formula, symmetry, functional, bulk modulus [GPa], shear modulus [GPa], Young's modulus [GPa]
hexagonal Pd₂BiTe, P-6m2, r2SCAN+rVV10, 109, 27, 76